Calculated properties

crystal & space group & theory & Curie-Weiss temperature θ$_{CW}$ [K] \\
\hline
Rb2Gd4Cu4S9 & C2/m & DFT-r2SCAN & -16 \\